At the PBEsol on HSE06 geometries level, a tantalum–scandium defect pair (TaHf–ScHf) in ferroelectric orthorhombic hafnium oxide (charge +1, spin 1/2, about C1 symmetry, nucleus: Sc with 7 O at 2.10 to 2.30 Å, part of the defect, 2.15 Å from the atom with the most spin) (remark: transition-metal guests' couplings missed their lab check; the electron may be partly the host's own) shows an a_iso(⁴⁵Sc) of -10.5 MHz and a b(⁴⁵Sc) (where A∥ = a + 2b) of -0.39 MHz.